Computed values

Cs2Pd3Bi2 [C2/m, no. 12]
functional: r2SCAN+rVV10
current spin polarisation (positive for majority spin): 0.00 %
rms electron velocity at the Fermi level: 5.05 10⁵ m/s
smallest principal value of the plasma frequency tensor: 0.88 eV
electron mean free path–resistivity product λρ_0: 31.2 10⁻¹⁶ Ω m²
resistivity times electron mean free path along the axis where the product is smallest: 16.2 10⁻¹⁶ Ω m²
resistivity times electron mean free path along the axis where the product is largest: 200.5 10⁻¹⁶ Ω m²

LuCu4Al8 [I4/mmm, no. 139]
functional: r²SCAN
current spin polarisation (positive for majority spin): 0.00 %
smallest principal value of the plasma frequency tensor: 4.43 eV
plasma frequency maximized over polarization directions: 4.61 eV
electron mean free path–resistivity product λρ_0: 17.2 10⁻¹⁶ Ω m²
resistivity times electron mean free path along the axis where the product is smallest: 15.9 10⁻¹⁶ Ω m²
resistivity times electron mean free path along the axis where the product is largest: 17.8 10⁻¹⁶ Ω m²

Hf4N3 [R3m, no. 160]
functional: r²SCAN
current spin polarisation (positive for majority spin): -28 %
smallest principal value of the plasma frequency tensor: 2.09 eV
plasma frequency maximized over polarization directions: 2.28 eV
electron mean free path–resistivity product λρ_0: 30.0 10⁻¹⁶ Ω m²
resistivity times electron mean free path along the axis where the product is smallest: 28.7 10⁻¹⁶ Ω m²
resistivity times electron mean free path along the axis where the product is largest: 30.7 10⁻¹⁶ Ω m²

Nb3Al [P63/mmc]
functional: r²SCAN
current spin polarisation (positive for majority spin): 0.00 %
smallest principal value of the plasma frequency tensor: 2.99 eV
plasma frequency maximized over polarization directions: 5.25 eV
electron mean free path–resistivity product λρ_0: 10.5 10⁻¹⁶ Ω m²
resistivity times electron mean free path along the axis where the product is smallest: 5.7 10⁻¹⁶ Ω m²
resistivity times electron mean free path along the axis where the product is largest: 17.7 10⁻¹⁶ Ω m²

CaPdCd2 [Pnma, no. 62]
functional: r²SCAN
current spin polarisation (positive for majority spin): 0.00 %
smallest principal value of the plasma frequency tensor: 3.75 eV
plasma frequency maximized over polarization directions: 4.54 eV
electron mean free path–resistivity product λρ_0: 16.7 10⁻¹⁶ Ω m²
resistivity times electron mean free path along the axis where the product is smallest: 14.4 10⁻¹⁶ Ω m²
resistivity times electron mean free path along the axis where the product is largest: 19.6 10⁻¹⁶ Ω m²

1T'-tantalum(IV) telluride [C2/m, no. 12]
functional: r2SCAN+rVV10
current spin polarisation (positive for majority spin): 0.00 %
rms electron velocity at the Fermi level: 3.97 10⁵ m/s
smallest principal value of the plasma frequency tensor: 1.40 eV
electron mean free path–resistivity product λρ_0: 39.7 10⁻¹⁶ Ω m²
resistivity times electron mean free path along the axis where the product is smallest: 19.3 10⁻¹⁶ Ω m²
resistivity times electron mean free path along the axis where the product is largest: 88.5 10⁻¹⁶ Ω m²

CaCu4Al8 [I4/mmm, no. 139]
functional: r²SCAN
current spin polarisation (positive for majority spin): 0.00 %
smallest principal value of the plasma frequency tensor: 4.42 eV
plasma frequency maximized over polarization directions: 4.54 eV
electron mean free path–resistivity product λρ_0: 19.4 10⁻¹⁶ Ω m²
resistivity times electron mean free path along the axis where the product is smallest: 19.1 10⁻¹⁶ Ω m²
resistivity times electron mean free path along the axis where the product is largest: 20.2 10⁻¹⁶ Ω m²

MoPt2-type VPt2
functional: r²SCAN
current spin polarisation (positive for majority spin): 0.00 %
smallest principal value of the plasma frequency tensor: 3.11 eV
plasma frequency maximized over polarization directions: 5.49 eV
electron mean free path–resistivity product λρ_0: 14.2 10⁻¹⁶ Ω m²
resistivity times electron mean free path along the axis where the product is smallest: 9.9 10⁻¹⁶ Ω m²
resistivity times electron mean free path along the axis where the product is largest: 22.1 10⁻¹⁶ Ω m²

Re2N [P63/mmc, no. 194]
functional: r²SCAN
current spin polarisation (positive for majority spin): 0.00 %
smallest principal value of the plasma frequency tensor: 4.84 eV
plasma frequency maximized over polarization directions: 5.69 eV
electron mean free path–resistivity product λρ_0: 11.0 10⁻¹⁶ Ω m²
resistivity times electron mean free path along the axis where the product is smallest: 10.1 10⁻¹⁶ Ω m²
resistivity times electron mean free path along the axis where the product is largest: 13.1 10⁻¹⁶ Ω m²

Ti4SiN3 [P63/mmc, no. 194]
functional: r²SCAN
current spin polarisation (positive for majority spin): 0.00 %
smallest principal value of the plasma frequency tensor: 4.33 eV
plasma frequency maximized over polarization directions: 4.46 eV
electron mean free path–resistivity product λρ_0: 11.7 10⁻¹⁶ Ω m²
resistivity times electron mean free path along the axis where the product is smallest: 11.3 10⁻¹⁶ Ω m²
resistivity times electron mean free path along the axis where the product is largest: 12.6 10⁻¹⁶ Ω m²

Ti3C2N [P-3m1, no. 164]
functional: r²SCAN
current spin polarisation (positive for majority spin): 0.00 %
smallest principal value of the plasma frequency tensor: 4.21 eV
plasma frequency maximized over polarization directions: 5.41 eV
electron mean free path–resistivity product λρ_0: 13.3 10⁻¹⁶ Ω m²
resistivity times electron mean free path along the axis where the product is smallest: 11.6 10⁻¹⁶ Ω m²
resistivity times electron mean free path along the axis where the product is largest: 18.6 10⁻¹⁶ Ω m²

LiAg2Cd [Pmmn, no. 59]
functional: r²SCAN
current spin polarisation (positive for majority spin): 0.00 %
smallest principal value of the plasma frequency tensor: 6.47 eV
plasma frequency maximized over polarization directions: 7.98 eV
electron mean free path–resistivity product λρ_0: 11.2 10⁻¹⁶ Ω m²
resistivity times electron mean free path along the axis where the product is smallest: 9.4 10⁻¹⁶ Ω m²
resistivity times electron mean free path along the axis where the product is largest: 13.8 10⁻¹⁶ Ω m²

ZrCuSn [Pnma]
functional: r²SCAN
current spin polarisation (positive for majority spin): 0.00 %
smallest principal value of the plasma frequency tensor: 2.55 eV
plasma frequency maximized over polarization directions: 3.98 eV
electron mean free path–resistivity product λρ_0: 22.4 10⁻¹⁶ Ω m²
resistivity times electron mean free path along the axis where the product is smallest: 15.2 10⁻¹⁶ Ω m²
resistivity times electron mean free path along the axis where the product is largest: 29.4 10⁻¹⁶ Ω m²

Sc3SiC [Pm-3m, no. 221]
functional: r²SCAN
current spin polarisation (positive for majority spin): 0.00 %
smallest principal value of the plasma frequency tensor: 3.15 eV
plasma frequency maximized over polarization directions: 3.15 eV
electron mean free path–resistivity product λρ_0: 18.9 10⁻¹⁶ Ω m²
resistivity times electron mean free path along the axis where the product is smallest: 18.9 10⁻¹⁶ Ω m²
resistivity times electron mean free path along the axis where the product is largest: 18.9 10⁻¹⁶ Ω m²

TiNb4In [Cmmm, no. 65]
functional: r²SCAN
current spin polarisation (positive for majority spin): 0.00 %
smallest principal value of the plasma frequency tensor: 3.11 eV
plasma frequency maximized over polarization directions: 5.19 eV
electron mean free path–resistivity product λρ_0: 12.6 10⁻¹⁶ Ω m²
resistivity times electron mean free path along the axis where the product is smallest: 8.0 10⁻¹⁶ Ω m²
resistivity times electron mean free path along the axis where the product is largest: 20.7 10⁻¹⁶ Ω m²

YSc2Sb [Cmcm, no. 63]
functional: r²SCAN
current spin polarisation (positive for majority spin): 0.00 %
smallest principal value of the plasma frequency tensor: 0.88 eV
plasma frequency maximized over polarization directions: 1.18 eV
electron mean free path–resistivity product λρ_0: 72.7 10⁻¹⁶ Ω m²
resistivity times electron mean free path along the axis where the product is smallest: 60.7 10⁻¹⁶ Ω m²
resistivity times electron mean free path along the axis where the product is largest: 96.8 10⁻¹⁶ Ω m²

Zr3Nb2Ge3 [P63/mcm, no. 193]
functional: r²SCAN
current spin polarisation (positive for majority spin): 0.00 %
smallest principal value of the plasma frequency tensor: 2.04 eV
plasma frequency maximized over polarization directions: 3.46 eV
electron mean free path–resistivity product λρ_0: 24.1 10⁻¹⁶ Ω m²
resistivity times electron mean free path along the axis where the product is smallest: 17.0 10⁻¹⁶ Ω m²
resistivity times electron mean free path along the axis where the product is largest: 30.4 10⁻¹⁶ Ω m²

Li3Ag6In [P21/m, no. 11]
functional: r²SCAN
current spin polarisation (positive for majority spin): 0.00 %
smallest principal value of the plasma frequency tensor: 4.70 eV
plasma frequency maximized over polarization directions: 6.22 eV
electron mean free path–resistivity product λρ_0: 15.5 10⁻¹⁶ Ω m²
resistivity times electron mean free path along the axis where the product is smallest: 11.7 10⁻¹⁶ Ω m²
resistivity times electron mean free path along the axis where the product is largest: 19.2 10⁻¹⁶ Ω m²

MgTi4N5 [I4/m, no. 87]
functional: r²SCAN
current spin polarisation (positive for majority spin): 0.00 %
smallest principal value of the plasma frequency tensor: 4.23 eV
plasma frequency maximized over polarization directions: 6.35 eV
electron mean free path–resistivity product λρ_0: 12.0 10⁻¹⁶ Ω m²
resistivity times electron mean free path along the axis where the product is smallest: 7.8 10⁻¹⁶ Ω m²
resistivity times electron mean free path along the axis where the product is largest: 16.5 10⁻¹⁶ Ω m²

Sr5Ge3 [I4/mcm, no. 140]
functional: r²SCAN
current spin polarisation (positive for majority spin): 0.00 %
smallest principal value of the plasma frequency tensor: 0.61 eV
plasma frequency maximized over polarization directions: 1.36 eV
electron mean free path–resistivity product λρ_0: 97.2 10⁻¹⁶ Ω m²
resistivity times electron mean free path along the axis where the product is smallest: 69.2 10⁻¹⁶ Ω m²
resistivity times electron mean free path along the axis where the product is largest: 506.5 10⁻¹⁶ Ω m²

SrRu4Sb12 [Im-3]
functional: r²SCAN
current spin polarisation (positive for majority spin): 0.00 %
smallest principal value of the plasma frequency tensor: 1.59 eV
plasma frequency maximized over polarization directions: 1.59 eV
electron mean free path–resistivity product λρ_0: 57.5 10⁻¹⁶ Ω m²
resistivity times electron mean free path along the axis where the product is smallest: 57.5 10⁻¹⁶ Ω m²
resistivity times electron mean free path along the axis where the product is largest: 57.5 10⁻¹⁶ Ω m²

HfAg3 [P4/nmm, no. 129]
functional: r²SCAN
current spin polarisation (positive for majority spin): 0.00 %
smallest principal value of the plasma frequency tensor: 4.67 eV
plasma frequency maximized over polarization directions: 5.22 eV
electron mean free path–resistivity product λρ_0: 15.0 10⁻¹⁶ Ω m²
resistivity times electron mean free path along the axis where the product is smallest: 14.7 10⁻¹⁶ Ω m²
resistivity times electron mean free path along the axis where the product is largest: 15.6 10⁻¹⁶ Ω m²

Nb12RhSn3 [Pmmm, no. 47]
functional: r²SCAN
current spin polarisation (positive for majority spin): 0.00 %
smallest principal value of the plasma frequency tensor: 1.87 eV
plasma frequency maximized over polarization directions: 2.39 eV
electron mean free path–resistivity product λρ_0: 22.4 10⁻¹⁶ Ω m²
resistivity times electron mean free path along the axis where the product is smallest: 19.4 10⁻¹⁶ Ω m²
resistivity times electron mean free path along the axis where the product is largest: 29.9 10⁻¹⁶ Ω m²

Ti3Ge [Cmcm, no. 63]
functional: r²SCAN
current spin polarisation (positive for majority spin): 0.00 %
smallest principal value of the plasma frequency tensor: 1.65 eV
plasma frequency maximized over polarization directions: 1.87 eV
electron mean free path–resistivity product λρ_0: 34.9 10⁻¹⁶ Ω m²
resistivity times electron mean free path along the axis where the product is smallest: 31.5 10⁻¹⁶ Ω m²
resistivity times electron mean free path along the axis where the product is largest: 41.3 10⁻¹⁶ Ω m²